Within r2SCAN, a dilute Sb impurity in Zr2AlC MAX phase (P63/mmc) is found to have a heat of solution of Sb at saturation of -0.40 eV and a change of volume by one atom of Sb of 0.8 Å³.